Simulation summary

Crystal & Case & Functional & Remark & Formation energy relative to 0.75 perovskite BaTiO3 + 0.25 perovskite YAlO3 [meV per formula unit] \\
\hline
perovskite BaTiO3 with 2 Ba replaced by Y and 2 Ti by Al in a supercell of 8 formula units & single quasirandom configuration, fully relaxed at zero pressure & HSE06 on r2SCAN+rVV10 geometries & not checked against measurements & 330.0 \\